Computed values

- Ti3Te [Pm-3n], +1% uniaxial strain along [001]: MS-PBEl volume 18 Å³/atom
- HfTi2B4 [Immm]: DFT (PBEsol) elastic Debye temperature 823.4 K
- FeAu5 [Cmmm]: PET-OMat-S (machine-learned potential) (remark: not the ground state; without LO-TO splitting) highest zone-center phonon frequency 150 cm-1
- kravtsovite (PdAg2S): DFT (PBEsol) density of states within about 0.2 eV of the Fermi level 0.152 states/eV per atom
- Ba2FePtN [P4/mmm], at 4 GPa: hybrid DFT (HSE06) volume 23 Å³/atom
- Rb2MgHgF6 [Fm-3m]: HSE12 theoretical band gap 5.7 eV
- TiPt2S2Se4 [P-3m1]: r²SCAN+D3(BJ) volume 21 Å³/atom
- Al4B2P5Sb [P3m1]: rMS-RPBEl (remark: doubtful) density of states within about 0.4 eV of the Fermi level 0.109 states/eV per atom